Computed values

| crystal | system | method | remark | O 1s XPS binding energy shift (initial-state approximation) referenced to the mean of all O sites in the defect-free film [eV] | initial-state oxygen 1s core-electron binding energy minus that of the same atom without the defect [eV] |
|---|---|---|---|---|---|
| amorphous-phase InGaZnO₄ | O atom (bonded to 2 In and 1 Ga; to 2 In, 1 Ga and 1 Zn without the defect; 3.46 Å from the defect) at interstitial H (charge -1; as a hydroxyl; nearest metals Zn at 2.3 Å, Ga at 2.3 Å, In at 2.6 Å, Ga at 2.7 Å and Ga at 3.2 Å) | DFT-r2SCAN | not checked against measurements; a learned potential made the glass; it may ionize in a larger cell; metals trap two of the electrons, and in HSE06 such forms are almost never as stable as charge +1; includes a lasting rearrangement of the glass; without the cell's charged background, about 0.2 eV higher per unit of positive charge; with the core hole its sign may differ | -0.48 | -0.39 |